DFT results

[r2SCAN+U, scaled to measurement] strontium zinc oxide (space group Pnma, orthorhombic), ion: Mn2+: r²SCAN+U emission energy Eem of Mn²⁺ = 2.20 eV
[r2SCAN+U, scaled to measurement] K2ZnSi2O6 (space group C222_1, orthorhombic), ion: Mn2+: r²SCAN+U emission energy Eem of Mn²⁺ = 2.26 eV
[r2SCAN+U, scaled to measurement] K2CdP2O7 (space group C2, monoclinic): r²SCAN+U emission energy Eem of Mn²⁺ = 2.08 eV
[r2SCAN+U, scaled to measurement] BaZnBr4 (space group Pnna, orthorhombic): r²SCAN+U emission energy Eem of Mn²⁺ = 2.32 eV
[r2SCAN+U, scaled to measurement] anhydrite (calcium sulfate) (space group Cmcm, orthorhombic): r²SCAN+U emission energy Eem of Mn²⁺ = 2.56 eV
[r2SCAN+U, scaled to measurement] magnesium thioaluminate (space group C222_1, orthorhombic), ion: Mn2+: r²SCAN+U emission energy Eem of Mn²⁺ = 2.39 eV
[r2SCAN+U, scaled to measurement] Li2MgGeO4 (space group P21/c): r²SCAN+U emission energy Eem of Mn²⁺ = 2.36 eV
[r2SCAN+U, scaled to measurement] CsZnVO4 (space group Pna2_1, orthorhombic): r²SCAN+U emission energy Eem of Mn²⁺ = 1.88 eV